Computed values

Task: estimate the optB88-vdW//r2SCAN+rVV10 result for the reaction O-[C3H9Si]* + Hf(NMe2)4 → O-Hf(NMe2)3* + [C3H9Si]NMe2 (Hf(NMe2)4 = tetrakis(dimethylamido)hafnium) at a full inhibitor layer of (dimethylamino)trimethylsilane (bound by SiMe3(NMe2) + H* → SiC3H9* + C2H7N; 2.5 per nm²), less one molecule per cell, on amorphous HfO2 with 6.7 OH per nm² (1.19 nm² cell) (remark: not checked against measurements; one patch of a glass that a learned potential made; other bonds change too).
Answer: reaction energy from the separated reactants to the adsorbed products -1.92 eV and overall energy change of reaction from isolated reactants to isolated products -0.66 eV